DFT results

formula, symmetry, case, method, remark, cell volume per atom [Å^3/atom]
Au2ZnGeS4, I-42m, -, r2SCANh, -, 21.1
ordered Hf0.5Ti0.5Nb4, Cmmm, +1.5% (010) biaxial strain, HSE03, -, 18.4
Na2CaHfTe4, P2/m, -, r2SCAN meta-GGA, -, 30.6
Ag2Al, Fm-3m, -, DFT-LDA, -, 17.8
LaPdGeO, P4/nmm, -, r2SCAN+D3(BJ)-ATM, -, 17.9
CaRhO6I, P312, -, LAK, -, 13.1
Mo2In3Sb, Fmm2, -, HISS, -, 21.0
HgZnSSe, R3m, -, DFT (PBEsol), -, 23.8
Rh2ZnGa, P4/mmm, -, DFT-LDA, -, 12.9
Ga4PN2Sb, P-4m2, -, MACE-MPA-0 (machine-learned potential), -, 17.6
ZrSc2Pt3Pd3In3, Imm2, +1% (100) biaxial strain, HSE06 hybrid DFT, -, 17.8
lithium scandate, I4_1/amd, -, PET-OMat-S (machine-learned potential), -, 10.4
BSi2P, I-42d, external pressure of 4 GPa, PET-OMAD-S (machine-learned potential), -, 14.6
Pt3Pd, I4/mmm, -1.5% (001) biaxial strain, r2SCAN meta-GGA, -, 15.0
Ca3Hf2ZrSb6, Cm, -, SG4, -, 27.3
VAu5, P4/mmm, -, MACE-MPA-0 (machine-learned potential), not the ground state, 17.3
antifluorite magnesium germanide, Fm-3m, -, DFT (PBEsol), -, 21.4
NaGeSb, P6_3mc, -, optB88-vdW, -, 28.3
Zn7Se2S4Te, Cm, -, DFT (PBEsol), -, 21.2
Sc2GaN3, P-3m1, -0.5% (0001) biaxial strain, DFT (PBEsol), -, 10.5
Hf2MnFeRu4, I4/mmm, -, PET-OMat-S (machine-learned potential), -, 15.2
L21 ZrRu2Sn, -, +1% (001) biaxial strain, MS-PBEl, -, 16.8
InGa3As2Sb2, Pm, -, DFT (PBEsol), -, 26.9
Mg3GeS4, I-42m, -, r2SCAN+rVV10, -, 23.7